First-principles data

When the Hf-Ir compound Hf5Ir3 in P63/mcm (structure optimized with r2SCAN) is calculated with r2SCAN meta-GGA, the mean Fermi velocity vF is 2.46 ×10⁵ m/s.
When the reaction chain-C6* → 2 CCC* on Si-terminated C54-TiSi2(111) (chain-C6: a chain of bare carbon atoms) is calculated with rev-vdW-DF2 (remark: the surface itself rearranges; a much lower path may exist), the transition-state C–C bond length for the bond being broken is 1.94 Å, the magnitude of the TS imaginary frequency with the slab atoms held fixed is 297 1/cm, the net charge on the adsorbate at the saddle point (Bader partitioning) is -5.59 e and the ZPE correction to the forward barrier is -0.10 eV.